Simulation summary

PBE0-D3(BJ)/SMD//B3LYP-D4 predicts that aqueous-phase B–O bond breaking in the B(OH)F-OSi(OH)3 borosilicate-glass cluster model by two molecules of HF (3 extra explicit H2O, [preassociated etchant] = 1 M, associative mechanism) (remark: this method missed its lab check; no saddle was found, so a constrained structure stands in for it) has a Gibbs energy of the second transition state relative to the separated reactants (B-O breaks and 3 H transfers, 25 °C) of 31.7 kJ/mol. PBE0-D3(BJ)/SMD//B3LYP-D4 gives the wet-etch step in which aqueous F⁻ breaks the Mo-O bond of the MoO3 cluster model MoO2(OH)-OMoO2OH (6 additional explicit water molecules, 1 M etchant, pathway in which the metal first binds the incoming group) (remark: this method missed its lab check; no saddle was found, so a constrained structure stands in for it; includes the metal's uptake of water; the metal may hold too few waters; forms with a further bridge, which can be much lower, were left out) a Gibbs energy of the second transition state relative to the separated reactants (Mo-O breaks, 25 °C) of -39.2 kJ/mol.